Formula	Space group	Functional	D(E) averaged from about 0.4 eV below to about 0.4 eV above EF [states/eV per atom]
ordered PTa0.5Nb0.5O4	I-4m2	LDA	0.650